Simulation summary

triclinic CaO₁₂V₄Zn₃ (P1̄, No. 2) was studied in r2SCAN+U, where its B/G equals 2.10, its speed of sound (longitudinal) equals 8.22 km/s, its shear-wave speed cs equals 4.44 km/s, its Debye sound velocity vD equals 4.95 km/s, its Debye temp. equals 686 K and its minimum lattice contribution to the thermal conductivity equals 2.1 W m⁻¹ K⁻¹.
orthorhombic CoMn₂Si (Pmmm, No. 47) was studied in r2SCAN, where its Mn 3d orbital occupancy per atom equals 5.8, its occupied Mn 3d band centre relative to EF equals -3.06 eV, its Co 3d orbital occupancy per atom equals 7.9, its occupied Co 3d band centre relative to EF equals -2.65 eV, its Si 3p orbital occupancy per atom equals 3.2 and its occupied Si 3p band centre relative to EF equals -4.67 eV.
tetragonal As₂MnO₂Ra₂Zn₂ (I4/mmm, No. 139) was studied in r2SCAN, where its magnetic moment equals 0.00 μ_B/atom.
Within r2SCAN shifted to the HSE06 gap + SOC, tetragonal BiOS₂Sb (P4/nmm, No. 129) is found to have a static refractive index n(0) of 5.35, an ion-clamped dielectric constant of 28.6, a Δn (long-wavelength limit) of 3.139, a birefringence Δn at 589 nm of 0.750, a threshold energy for direct absorption of 1 per micrometer of 0.35 eV and a calculated onset–gap separation (E_onset − E_gap) of 0.00 eV.
Within r2SCAN, orthorhombic Ag₄Si₂Sr (Cmmm, No. 65) is found to have a product of resistivity and electron mean free path along the least favourable axis of 15.3 ×10⁻¹⁶ Ω m².
Within r2SCAN, rhombohedral Co₃CrZr₂ (R3̄m, No. 166) is found to have a minimum Cr–Co interatomic distance of 2.49 angstrom and a minimum Zr–Co interatomic distance of 2.91 angstrom.
KLuCuS3 (Cmcm) was studied in r2SCAN, where its V/N equals 22.9 Å³/atom.
Within r2SCAN, Mg3Zr2NbN6 (C2/m) is found to have a Drude plasma energy ħΩ_p of 3.09 eV, a root mean square (RMS) electron velocity on the Fermi surface of 4.87 ×10⁵ m/s, a product of electrical resistivity ρ and carrier mean free path λ of 26.1 ×10⁻¹⁶ Ω m², a lowest plasma frequency ωp of 2.25 eV, a ħω_p (max) of 3.95 eV and a ρλ along the most favorable axis of 16.8 ×10⁻¹⁶ Ω m².
Within r2SCAN+rVV10, orthorhombic As₄Ba₃ (Fdd2, No. 43) is found to have an As–As nearest-neighbor distance of 2.46 angstrom and a minimum Ba–As interatomic distance of 3.27 angstrom.
monoclinic PdPO₄·H₂O (C2/c, No. 15) was studied in r2SCAN, where its mean Pd spin moment together with the spin it induces in its surroundings equals 1 μB.
Within r2SCAN, monoclinic BiEuIO₂ (P2₁/m, No. 11) is found to have a minimum Bi–O interatomic distance of 2.12 angstrom, a minimum Eu–O interatomic distance of 2.42 angstrom and a minimum Eu–I interatomic distance of 3.37 angstrom.
tetragonal AuCSc₃ (I4/mcm, No. 140) was studied in r2SCAN, where its mean Bader effective charge QB of Sc equals 1.62 e, its mean Bader effective charge QB of Au equals -2.53 e and its mean Bader effective charge QB of C equals -2.33 e.